Simulation summary

crystal; system; theory; result
vapor-phase ligand metathesis of InCl3 with GeH4 giving InHCl2 and GeH3Cl; -; ωB97X-D3(BJ); "r(In–Cl) of the reacting bond in the first reactant 2.28 angstrom; Mayer bond order of the reacting In-Cl bond in the first reactant 1.06; atomic charge of In in the first reactant from Hirshfeld population analysis 0.67 e; length of the reacting Ge–H bond in the second reactant 1.53 angstrom; Mayer bond order (MBO) of the reactive Ge–H bond in the second reactant 0.96; Hirshfeld (stockholder) charge of germanium in the second reactant 0.24 e"
prereaction complex for gas-phase formation of In(OH)3 and HCl from In(OH)2Cl and H2O by protonolysis; multiplicity = 1; ωB97X-D3(BJ); "In–Cl distance (bond broken in the reaction) 2.32 angstrom; indium-chlorine bond order from Mayer analysis for the bond that the reaction breaks 0.98; H–O distance (bond broken in the reaction) 0.97 angstrom; hydrogen-oxygen bond order from Mayer analysis for the bond that the reaction breaks 0.94; r(In–O) for the bond made in the reaction 2.30 angstrom; Mayer bond order of the new In–O bond made by the reaction 0.36"